DFT results

Compound & Symmetry & Case & Theory & Remark & Result \\
\hline
Ba₂SrZn₂Ga₂ & R3̄m & neutral Ba_Sr defect, 28-atom supercell & GGA-PBEsol & - & density of states within about 0.4 eV of the Fermi level 0.892 states/eV per atom \\
WMoGe₄ & Cmmm & neutral V_Mo defect, 36-atom supercell & HSE06 hybrid DFT & - & density of states within about 0.4 eV of the Fermi level 0.129 states/eV per atom \\
Hf₃ZrW₂Si₆C₁₂ & P31m & - & WC & - & density of states within about 0.4 eV of the Fermi level 0.264 states/eV per atom \\
Y₃Tl & R3̄m & Sn_Tl defect, (111)-oriented, in-plane biaxial strain of +0.75%, 1 of 9 sites doped & HSE06 hybrid DFT & - & density of states within about 0.4 eV of the Fermi level 1.141 states/eV per atom \\
Sn₃Ge₇Si₂ & Cm & neutral V_Ge defect (site 2 of 7), 36-atom supercell & r2SCAN meta-GGA & - & density of states within about 0.4 eV of the Fermi level 0.168 states/eV per atom \\
La₂AgCu & Pmn2₁ & - & HSE06 hybrid DFT & - & density of states within about 0.4 eV of the Fermi level 0.697 states/eV per atom \\
Hf4AuC2S & P-6m2 & neutral S vacancy, 32-atom cell & HSE06 hybrid DFT & - & density of states within about 0.4 eV of the Fermi level 0.382 states/eV per atom \\
Ru₂CuAl₃ & P4/mmm & neutral Oᵢ defect, 24-atom supercell & DFT-LDA & doubtful & density of states within about 0.4 eV of the Fermi level 0.366 states/eV per atom \\
RhPt₈Al₂ & C2/m & - & HSEsol & - & density of states within about 0.4 eV of the Fermi level 0.565 states/eV per atom \\
Sc5Ir6Sn & C2/m & neutral Ir-on-Sc antisite (site 2 of 3), 24-atom cell & GGA-PBEsol & - & density of states within about 0.4 eV of the Fermi level 0.456 states/eV per atom \\
TaMo₃S₇Se & P3m1 & Cl_Se defect, substituted fraction x = 1/4 & GFN1-xTB (tight binding) & - & density of states within about 0.4 eV of the Fermi level 0.357 states/eV per atom \\
CdI2-type hafnium ditelluride & - & Y_Hf defect, substituted fraction x = 1/9 & DFT-LDA & doubtful & density of states within about 0.4 eV of the Fermi level 0.238 states/eV per atom \\
Fe₄Pt₄Ni₅ & P1̄ & - & HSE06 hybrid DFT & - & density of states within about 0.4 eV of the Fermi level 0.289 states/eV per atom; spin polarisation near the Fermi level -25.35 %; largest spin moment on one atom 3.547 μB \\
CoPd₅As & P4/mmm & neutral Pd_As defect, 28-atom supercell & GGA-PBEsol & - & density of states within about 0.4 eV of the Fermi level 0.977 states/eV per atom; net spin moment of the cell 0.000 μB; largest spin moment on one atom 2.178 μB \\
TiMo₂Si₂C₅ & R3m & - & vdW-DF-cx & - & density of states within about 0.4 eV of the Fermi level 0.385 states/eV per atom \\
Cu₄SiGe & Imma & - & GGA-PBEsol & - & density of states within about 0.4 eV of the Fermi level 0.327 states/eV per atom; energy of mixing from Cu2Ge and Cu2Si in the P4/nmm structure 4.956 meV/atom \\
CrAl12 & Im-3 & - & WC & - & density of states within about 0.4 eV of the Fermi level 0.396 states/eV per atom \\
In4Ga3As2Sb5 & P1 & neutral In vacancy (site 2 of 4), 28-atom cell & DFT-LDA & - & density of states within about 0.4 eV of the Fermi level 0.464 states/eV per atom \\
La₃Pd₂Ni₇ & C2/m & Au_Pd defect, substituted fraction x = 1/6 & GGA-PBEsol & - & density of states within about 0.4 eV of the Fermi level 0.757 states/eV per atom \\
In₂SbSe & P4/mmm & Bi_In defect (next to 2 Sb and 4 Se), substituted fraction x = 1/16 & GGA-PBEsol & - & density of states within about 0.4 eV of the Fermi level 0.336 states/eV per atom \\
V₅W₂Cr & I4/mmm & - & r2SCAN meta-GGA & - & density of states within about 0.4 eV of the Fermi level 1.103 states/eV per atom \\
Ni3Sn-type Ti₃In & - & Nb_In defect, substituted fraction x = 1/6 & HSE06 hybrid DFT & - & density of states within about 0.4 eV of the Fermi level 0.685 states/eV per atom \\
Sc3Au2Ga4 & C2/m & Zn substituting for Ga (next to 1 Au and 2 Ga), 1 in 16 & DFT-LDA & - & density of states within about 0.4 eV of the Fermi level 0.507 states/eV per atom \\
WMoGe₂Si₂ & Amm2 & - & r2SCAN meta-GGA & - & density of states within about 0.4 eV of the Fermi level 0.147 states/eV per atom \\
CuO (cupric oxide) & P4₂/mmc & Ag_Cu defect, substituted fraction x = 1/16 & BLYP & - & density of states within about 0.4 eV of the Fermi level 0.538 states/eV per atom \\
MgSn₃ & I4/mmm & - & DFT-LDA & - & density of states within about 0.4 eV of the Fermi level 0.482 states/eV per atom \\
Zr₃Ge & I4̄ & Nb_Zr defect (13-fold site), 8.33% Nb doping & AM05 & - & density of states within about 0.4 eV of the Fermi level 0.957 states/eV per atom \\
Y2Pd5Ag & I4/mmm & - & r2SCAN meta-GGA & - & density of states within about 0.4 eV of the Fermi level 0.166 states/eV per atom \\
HfTaNi₆ & P6̄m2 & - & r2SCAN meta-GGA & - & density of states within about 0.4 eV of the Fermi level 0.435 states/eV per atom \\
Ba2Pt3CuGe4 & P-4m2 & neutral Cu-on-Pt antisite (4-fold site), 30-atom cell & r2SCAN meta-GGA & - & density of states within about 0.4 eV of the Fermi level 0.479 states/eV per atom \\
Mg5Pt6Al & Immm & Au substituting for Pt (13-fold site), 1 in 12 & rMS-RPBEl & - & density of states within about 0.4 eV of the Fermi level 0.220 states/eV per atom \\
Co₄Cu & P6̄m2 & Au_Cu defect, 25% Au doping & GGA-PBEsol & - & density of states within about 0.4 eV of the Fermi level 0.942 states/eV per atom; spin polarisation near the Fermi level -52.12 %; net spin moment of the cell 25.31 μB; largest spin moment on one atom 1.675 μB \\